AMSET (r2SCAN's bands fitted to HSE06's, with spin-orbit coupling) gives LiCuIn2S4 (space group I-4) a p-type Seebeck coefficient S (10¹⁹ cm⁻³, 300 K, AMSET) of 437 uV/K and a polar optical phonon scattering rate of holes in the pure crystal at 300 K of 69.7 per ps.
AMSET in r2SCAN with spin-orbit coupling predicts that CaSnTe2 (space group R-3m) (temperature: 300, carriers: holes, doping: 19) has a p-type Seebeck coefficient S (10¹⁹ cm⁻³, 300 K, AMSET) of 125 uV/K.